{"formula": "Ti2NbBr6", "sg": "P-1", "case": "no spin", "xc": "r2SCAN+D4", "density [g/cm³]": 4.77}
{"formula": "ordered Cs0.5K0.5O", "sg": "Pmn21", "xc": "r2SCAN", "density [g/cm³]": 3.53, "energy above competing phases [meV/atom]": 17, "cohesive energy [eV/atom]": 2.95}
{"formula": "Hg4 Rb1", "sg": "Cmmm", "xc": "r2SCAN", "density [g/cm³]": 8.65, "energy above competing phases [meV/atom]": 69, "cohesive energy [eV/atom]": 0.68, "states at Fermi level [per eV per atom]": 0.35}
{"formula": "Nb9 Se1", "sg": "C2/m", "case": "spin polarisation off", "xc": "r2SCAN", "density [g/cm³]": 8.33, "cohesive energy [eV/atom]": 6.19, "states at Fermi level [per eV per atom]": 1.07}
{"formula": "Be1 O5 Sm2 Sr1", "sg": "P2221", "xc": "HSE06", "density [g/cm³]": 7.16, "energy above competing phases [meV/atom]": 35}
{"formula": "Rb3Ru2O8", "sg": "R-3m", "xc": "r2SCAN", "density [g/cm³]": 4.06, "energy above competing phases [meV/atom]": -28, "cohesive energy [eV/atom]": 4.28, "states at Fermi level [per eV per atom]": 0.74}
{"formula": "Fe2 La2 S5", "sg": "P21", "xc": "PBE", "density [g/cm³]": 5.00, "energy above competing phases [meV/atom]": 126, "cohesive energy [eV/atom]": 5.06, "measured": "Fe2 La2 S5 (orthorhombic, Cmc21): density 4.84 g/cm³ (X-ray density, X-ray diffraction)"}
{"formula": "LiVF3", "sg": "R32", "xc": "r2SCAN+rVV10", "density [g/cm³]": 3.65, "energy above competing phases [meV/atom]": 32, "cohesive energy [eV/atom]": 4.92}